DFT results

Q: What does HSE06 give for the TaNbN(10-10) surface (P-3m1) (film thickness 10.7 Å) (remark: doubtful: it includes the strain energy of another functional's geometry)?
A: The surface energy is 3.24 J/m².

Q: What does r2SCAN give for the ScMoC2(11-20) surface (P63/mmc) (film thickness 7.8 Å)?
A: The surface energy is 2.75 J/m².

Task: estimate the r2SCAN result for the EuAl2Ge2(11-20) surface (P-3m1) (film thickness 6.3 Å).
Answer: surface energy 0.97 J/m²

Task: estimate the PET-MAD-S 1.6 (machine-learned potential) result for the Nb4AgSnC2(11-20) surface (P-6m2) (film thickness 6.3 Å).
Answer: surface energy 2.20 J/m²

Task: estimate the r2SCAN result for the (100) surface of TaNb2Ge2 (P4/mbm) (10.2 Å film).
Answer: surface energy 2.19 J/m²

Q: What does HISS give for the RhAl3(11-20) surface (P63/mmc) (film thickness 4.3 Å) (remark: doubtful: it includes the strain energy of another functional's geometry)?
A: The surface energy is 1.56 J/m².

Q: What does vdW-DF3-opt2 give for the Ca4Ir(001) surface (I41/amd) (film thickness 8.1 Å) (remark: doubtful: it includes the strain energy of another functional's geometry)?
A: The surface energy is 0.58 J/m².

Q: What does PBEsol give for the Rb2HOBr(010) surface (P21/m) (film thickness 8.8 Å)?
A: The surface energy is 0.22 J/m².

Q: What does MACE-MPA-0 (machine-learned potential) give for the Pt4PdZn5(110) surface (P4/mmm) (film thickness 8.0 Å)?
A: The surface energy is 1.40 J/m².

Task: estimate the r2SCAN result for the MgRhPdZn(110) surface (F-43m) (film thickness 6.4 Å).
Answer: surface energy 1.59 J/m²

Q: What does HSE06 give for the (100) surface of BaAu2Ga2 (I4/mmm) (4.5 Å film) (remark: doubtful: it includes the strain energy of another functional's geometry)?
A: The surface energy is 0.76 J/m².

Task: estimate the PET-OMAD-S (machine-learned potential) result for the SrCaNCl(11-20) surface (R3m) (film thickness 3.7 Å).
Answer: surface energy 0.65 J/m²

Task: estimate the MACE-MPA-0 (machine-learned potential) result for the CrCo5Al4(110) surface (P4/mmm) (film thickness 8.0 Å).
Answer: surface energy 2.02 J/m²

Task: estimate the PBEsol result for the (110) surface of Ir5Rh (Amm2) (6.9 Å film).
Answer: surface energy 2.99 J/m²

Q: What does PBEsol+SOC give for the (100) surface of URh2Ge2 (P4/nmm) (6.2 Å film) (remark: not the ground state; doubtful: the cell's symmetry or starting geometry may have kept it from a lower structure)?
A: The surface energy is 1.69 J/m².

Q: What does PBEsol give for the Mg2HgZnS4(11-20) surface (P3m1) (film thickness 8.0 Å)?
A: The surface energy is 0.44 J/m².